Simulation summary

## Li₂SrCd₃ (P6/mmm)
DFT (r2SCAN) results
calculated Eg: 0.00 eV